| compound | theory | remark | result |
|---|---|---|---|
| NiAs/CdZnTe2(110) | r2SCAN | - | interface energy E_int 0.853 J m-2 |
| Bi(0001) on top of wurtzite-type ZnO(10−10) | r2SCAN+rVV10 | - | equilibrium interfacial distance d0 2.48 angstrom |
| orthorhombic Ba2ZnAs2(010)/cubic AgI(110) stack | r2SCAN+rVV10 with HSE06 band edges | - | valence band step from AgI to Ba2ZnAs2 1.93 eV; conduction band step from AgI to Ba2ZnAs2 0.773 eV |
| trigonal SrMg2As2(0001) covered by cubic ScPd3(110) | r2SCAN+rVV10 | this method failed a lab check: work of separation | ideal work of separation 2.40 J m-2 |